gaseous AsCl⁺ (doublet, cation of: arsenic monochloride) was studied in ωB97X-D3(BJ), where its ZPE correction equals 0.034 eV and its ω<sub>e</sub> equals 553 cm⁻¹.

Sn substituting for one Rh atom at a depth of 0.2 Å in Al/Rh-terminated RhAl(110) (structural relaxation displaces tin from the site) was studied in BEEF-vdW on rescaled rev-vdW-DF2 geometries (remark: the same calculation in rev-vdW-DF2 missed its lab check on pure metals), where its Sn-for-Rh substitution energy vs. α-Sn(s) and Rh(s) equals 1.31 eV and its segregation energy E<sub>seg</sub> with respect to the same type of site at a depth of 4.3 Å (negative if this site is favoured) equals -3.18 eV.

Within r2SCAN, lithium tantalate (LiTaO<sub>3</sub>) (R3c) (LiNbO<sub>3</sub> prototype, [2-1-10] tensile loading, all other stresses zero) (remark: on a k-mesh that may miss the band edges) is found to have a calculated bandgap under a tensile strain of 0% of 4.34 eV, a calculated bandgap under a tensile strain of 1% of 4.30 eV, a calculated bandgap under a tensile strain of 2.5% of 4.26 eV, a calculated bandgap under a tensile strain of 5% of 4.20 eV, a calculated bandgap under a tensile strain of 7.5% of 4.18 eV and a calculated bandgap under a tensile strain of 8.1% of 4.16 eV.

The recoil ejection of Br from the surface of Si(100)-(2×1), with one H on each dimer atom, then modified (H replaced by Br: 6.8 per nm²) (kick along the outward normal to the Br atom, which has 1 Br-Si bond to the surface and is outermost, 1.18 nm² cell at 0 K) was studied in RPBE on r2SCAN geometries (remark: the same calculation in r2SCAN missed its lab check on differences between elements' cohesive energies), where its energy cost of removing a neutral bromine atom with all atomic positions fixed equals 3.10 eV.

A Ga–H defect pair (Ga<sub>Si</sub>–H<sub>i</sub>) in α-quartz silicon dioxide (charge -1, spin 1/2, about C1 symmetry, nucleus: O with 1 Si at 1.57 Å and 1 Ga at 1.82 Å, 1.82 Å from the atom with the most spin) was studied in HSE06 (remark: this charge is never the stable one), where its integrated p spin density inside the atomic PAW sphere equals 0.048 electrons.

diffusion of the Co vacancy along the coincidence interface of Si-terminated CoSi2(111) with N-terminated WC-type TaN(0001) (7:12 surface unit cells, twist angle 10.9°, in-plane strain in TaN of -2.2% and -2.2%) was studied in r2SCAN (remark: this method missed its lab check; an idealized interface; a lower structure may exist; the clean interface may be only metastable), where its migration energy along [-101] equals 1.59 eV, its migration energy along [1-21] equals 1.59 eV, its migration barrier along the easiest direction, referenced to bulk equals -1.04 eV and its migration barrier in the easiest direction minus the bulk's, plus the segregation energy equals -2.31 eV.

Within transition-state theory on r2SCAN+rVV10, the reaction [C2H3O2]* + HfCp(NMe2)3 → NMe2* + [C2H3O2]Hf(C5H5)(NMe2)2 (HfCp(NMe2)3 = (cyclopentadienyl)tris(dimethylamido)hafnium) at a full inhibitor layer of acetic acid (bound by AcOH + NH2* → C2H3O2* + NH3; 4.3 per nm²), less one molecule per cell, on amorphous Si3N4 with 4.3 NH2 and 4.3 NH per nm² (1.16 nm² cell, gas at 10 Pa) (remark: not checked against measurements; from a constrained structure, not a true saddle; its edge-sharing tetrahedra may be unusually reactive; one patch of a glass that a learned potential made; the separated products may be too high; the slab has a lower form; with estimated vibrations) is found to have a log10 of the net rate per site in s⁻¹ at 150 °C, ignoring competing reactions of -14.9, a log10 of the net rate per site in s⁻¹ at 250 °C, ignoring competing reactions of -13.0 and a log10 of the net rate per site in s⁻¹ at 350 °C, ignoring competing reactions of -11.7.

Within optB86b-vdW, an antiparallel bilayer of MoSi2N4 in AbBcBbA CbBaBbC stacking (sites lettered from the bottom, anions in capitals) (remark: not checked against measurements) is found to have an interlayer shear mode of rigid layers of 9.4 cm⁻¹ and a wavenumber of the rigid-layer breathing mode of 30.8 cm⁻¹.